a parallel bilayer of MoSe2 in AbA AbA stacking, under a vertical pressure of 0.5 GPa, sites lettered from the bottom, anions in capitals by rev-vdW-DF2 (remark: not checked against measurements; sensitive to the choice of valence shells) -> ΔH relative to AbA BcB 94.68 meV per unit cell, vdW gap d_vdW (atomic plane to atomic plane) 3.706 Å